- TiGeO4 (Pmc2_1): SCAN (remark: doubtful: it includes the strain energy of another functional's geometry) energy of formation -2.53 eV per atom
- MgZn3Si2O8 (Cm): PBEsol energy of formation -2.10 eV per atom
- δ1-molybdenum mononitride: HSE06 energy of formation -0.25 eV per atom [measured: MoN (phase not stated): formation enthalpy -17 kcal/mol, or -0.369 eV/atom]
- Tl4CuAg3S4 (I-42m): rVV10 energy of formation -0.25 eV per atom
- Cd3PbSn2S6 (Pm): PBEsol energy of formation -0.51 eV per atom
- Hg3Ga3S3Te2Se (P31m): rVV10 energy of formation -0.27 eV per atom
- Au6As3Te2Se (Cm): PBEsol energy of formation 0.04 eV per atom
- Hf2NbCN (R3m): HSE06 (remark: doubtful: it includes the strain energy of another functional's geometry) energy of formation -1.10 eV per atom
- ScRhPtAu (Pmmm): PET-MAD-S 1.6 (machine-learned potential) energy of formation -0.85 eV per atom
- Ir2PdGe3 (P4/mmm): PET-OMat-S (machine-learned potential) energy of formation -0.08 eV per atom
- ZrCuSi2 (P4/nmm): HSE06 energy of formation -0.55 eV per atom
- Sc2Ru3Ir (R-3m): r2SCAN energy of formation -0.51 eV per atom
- ordered Rb0.5Na0.5Mg0.25Zn0.75P (Fmm2): r2SCAN energy of formation -0.56 eV per atom
- Rb2AgAlI6 (Fm-3m): PBEsol+D3(BJ) energy of formation -1.30 eV per atom
- HfTaSi (Ima2): LDA energy of formation -0.68 eV per atom
- NiSc2O (R3m): PBEsol energy of formation -1.57 eV per atom
- K2TiF6 (Fm-3m): PBEsol energy of formation -3.26 eV per atom
- LaInSe2 (R3m): AM05 (remark: doubtful: it includes the strain energy of another functional's geometry) energy of formation -1.27 eV per atom
- ordered Sn0.25Ge0.75S2 (P-4): PET-MAD-S 1.6 (machine-learned potential) energy of formation -0.43 eV per atom
- LaCeY6Ag4 (I4/mmm): LDA (remark: doubtful) energy of formation -0.20 eV per atom
- Y2CuSn (P4/mmm): r2SCAN energy of formation -0.46 eV per atom
- Hf2NbRh6Zn3 (Immm): HSE06 energy of formation -0.93 eV per atom
- Na3Ta2BiO9 (P-3m1): SCAN (remark: doubtful: it includes the strain energy of another functional's geometry) energy of formation -2.28 eV per atom
- ordered Sn0.2Ge0.1Si0.7 (Imm2): PET-OMat-S (machine-learned potential) energy of formation 0.10 eV per atom